Computed values

* clean (-111) surface of monoclinic ZrO2, ordered monolayer of the thiol C7H8S (R-SH → RS* + H*, R = benzyl, H* on a surface anion): BEEF-vdW on rev-vdW-DF2 geometries (remark: this kind of calculation missed its lab check; at one density or more, protons moved, so the layer isn't quite the equation's product) packing density with the lowest energy per molecule (out of 2.25 and 4.51) 2.25 molecules/nm²
* clean Cu(100), ordered monolayer of the alcohol C12H26O (R-OH → RO* + ½ H2, R = dodecyl): r²SCAN+rVV10 on rev-vdW-DF2 geometries (remark: this kind of calculation missed its lab check) packing density with the lowest energy per molecule (out of 3.94, 4.51 and 5.26) 5.26 molecules/nm²
* bare β-Ga2O3(010), ordered monolayer of the phosphonic acid C6H7O3P (R-PO(OH)2 → RPO3H* + H*, R = phenyl, H* on a surface anion): rev-vdW-DF2 (remark: this kind of calculation missed its lab check; at one density or more, protons moved, so the layer isn't quite the equation's product; at one density or more, includes a rearrangement of the surface) packing density with the lowest energy per molecule (out of 1.46, 2.91 and 4.37) 1.46 molecules/nm²